Computed values

α-cristobalite SiO$_{2}$(101) with 4.9 Q3 silanols (single Si-OH) per nm², reaction O-Mn(iPr-amd)* + H2 → O-MnH* + HiPr-amd (co-reactant's ligand exchange; following O-H* + Mn(iPr-amd)2 → O-Mn(iPr-amd)* + HiPr-amd; the grafted Mn is bonded to one O and one OH of the surface; iPr-amd = N,N'-diisopropylacetamidinato), periodic surface cell, 1.63 nm² by RPBE//r²SCAN+rVV10 (remark: r2SCAN+rVV10 missed its lab check on barriers; a lower path may exist) -> activation energy with respect to the adsorbed reactant 0.92 eV, TS energy vs. separated reactants 0.96 eV, E$_{a}$,rev (from adsorbed products) 0.81 eV, overall barrier height, largest energy difference between any state and a later, higher one, counting desorption 0.96 eV